Computed values

Cd4SSeTe2 [R3m], neutral missing Se atom, 32-atom simulation cell, with respect to the elemental phases / DFT (r2SCAN) / formation energy: 3.11 eV
Hf4ZrSe10 [P-3m1] / rev-vdW-DF2 / calculated widest gap near the Fermi level: 0.260 eV / calculated gap between filled and empty levels: 0.260 eV
TiSiN2O [Cc] / MACE-MPA-0+D3(BJ) (machine-learned potential) (remark: doubtful: it relaxed to a cell whose proportions differ from the given one's by over 8%) / shear modulus (Hill average): 51.19 GPa / Young's modulus (Hill average): 132.3 GPa / highest zone-centre vibration of the computed cell: 929.2 cm⁻¹ / Poisson's ratio (Hill average): 0.292 / longitudinal speed of sound in a polycrystal: 7.651 km/s / transverse speed of sound in a polycrystal: 4.147 km/s
xenotime yttrium phosphate, neutral missing Y atom, cell size N_atoms = 36 / optB88-vdW / net spin moment of the cell: 3 μB / largest spin moment on one atom: 0.370 μB
sinoite (disilicon dinitride oxide), neutral missing Si atom, cell size N_atoms = 30 / DFT (r2SCAN) / net spin moment of the cell: 4 μB / largest spin moment on one atom: 0.642 μB
LaAlSi [I4_1md], neutral Al-on-La antisite defect, 30-atom simulation cell, with respect to the elemental phases / PET-OMAD-S (machine-learned potential) / formation energy: 2.50 eV
HfTaSi [Fmmm] / DFT (PBE) / lattice constant a: 5.154 Å / lattice constant b: 8.821 Å / lattice constant c: 9.126 Å
Mg2TiGeO6 [R3], neutral Mg-on-Ti antisite defect, 40-atom simulation cell, with respect to the elemental phases / optB86b-vdW (remark: doubtful: it includes the strain energy of another functional's geometry) / formation energy: 6.31 eV